Calculated properties

Calculations on an adlayer of dmap on Al/Cu-terminated η2-CuAl(001) (axes b < c < a) (1.23 nm² cell, dmap: 1-dimethylamino-2-propoxide) with rev-vdW-DF2 (remark: not checked against measurements) yield an integral formation energy per adsorbate at 0.8 nm⁻² coverage, vs. CH4(g), H2O(g), NH3(g) and H2(g) of 2.23 eV, an integral formation energy per adsorbate at 1.6 nm⁻² coverage, vs. CH4(g), H2O(g), NH3(g) and H2(g) of 2.22 eV, an integral formation energy per adsorbate at 2.4 nm⁻² coverage, vs. CH4(g), H2O(g), NH3(g) and H2(g) of 2.31 eV and an integral formation energy per adsorbate at 3.2 nm⁻² coverage, vs. CH4(g), H2O(g), NH3(g) and H2(g) of 2.73 eV.